Computed values

* reaction Pt(CH3)2(cod)(g) + 10 NH3(g) → Pt(s) + 10 HCN(g) + 19 H2(g), cod: 1,5-cyclooctadiene: ωB97M-V with measured sublimation enthalpies (remark: this method missed its lab check) reaction enthalpy at 298 K 18.18 eV
* reaction MoO2(acac)2(g) + 11 N2H4(g) → Mo(s) + 4 HCN(g) + 6 CO(g) + 18 NH3(g), acac: acetylacetonate: ωB97M(2) with measured sublimation enthalpies (remark: the same calculation in ωB97M-V missed its lab check) reaction enthalpy at 298 K -7.73 eV